First-principles data

crystal  space group  system  theory  remark  result
RuNi2Pt2Pd  I-4m2  -  optB88-vdW  -  net spin moment 0.1 μB per atom
tetragonal SrReSi  No. 129  -  r²SCAN  -  density of electronic states g(E) within roughly 0.4 eV on either side of the Fermi level 0.754 states/eV per atom
Sc4Bi2O  I4/mmm  (100) surface, 10.7 Å film  HSE  -  density of electronic states g(E) within roughly 0.2 eV on either side of the Fermi level 0.612 states/eV per atom
hexagonal LiBa2AgP2  No. 187  (11-20) facet, 6.7 Å film  HSE  -  surface energy per unit area 0.8 J/m2
orthorhombic TiWB2  No. 38  neutral boron vacancy (V_B) (site 1 of 2), 28-atom cell  r²SCAN+SOC  -  density of electronic states g(E) within roughly 0.4 eV on either side of the Fermi level 0.276 states/eV per atom
trigonal Ni2SeS3  No. 164  -  r²SCAN  -  calculated electronic band gap 0.0 eV
RuSnSe  P21/c  (100) surface, 11.8 Å film  MS1  -  IP 3.9 eV
hexagonal Cr4GeC2As  No. 187  -  GGA-PBEsol  doubtful: the cells may be in different spin or electronic states, so their differences needn't come from the stated change  density of electronic states g(E) within roughly 0.4 eV on either side of the Fermi level 0.931 states/eV per atom; spin polarisation of the electronic states near the Fermi level 0.16 %; maximum spin magnetic moment on a single atom 0.472 Bohr magnetons
hexagonal WCo5  No. 189  (10-10) facet, 15.1 Å film  HSE  doubtful: the cells may be in different spin or electronic states, so their differences needn't come from the stated change  net spin moment 1.4 μB per atom
CuAl2-type FeGe2  -  -  HSE  -  net spin moment 0.7 μB per atom
orthorhombic Au8Cu7Mo  No. 65  far pair  r²SCAN+SOC  doubtful: it includes the strain energy of another functional's geometry  pair interaction energy (negative = attractive) -0.154 eV
HfNbAg  -  (100) slab, about 8 Å thick, with Cu for the outermost Ag  GGA-PBEsol  -  density of electronic states g(E) within roughly 0.2 eV on either side of the Fermi level 0.843 states/eV per atom
Mg4Pd2Sn5  P2/m  neutral Mg vacancy (next to 4 Pd), 33-atom cell, from the pure elements  PET-OMat-S (machine-learned potential)  -  defect formation enthalpy ΔH_f 1.5 eV
Mg2NbPd3  P4/mmm  (110) surface, 10.3 Å film  DFT-LDA  doubtful  density of electronic states g(E) within roughly 0.2 eV on either side of the Fermi level 0.512 states/eV per atom
orthorhombic Au6Cu5  No. 71  (001) facet, 11.8 Å film  HSE  doubtful: it includes the strain energy of another functional's geometry  surface energy per unit area 1.0 J/m2
monoclinic Ge5Se6  No. 12  -  DFT-LDA  -  density of electronic states g(E) within roughly 0.4 eV on either side of the Fermi level 0.419 states/eV per atom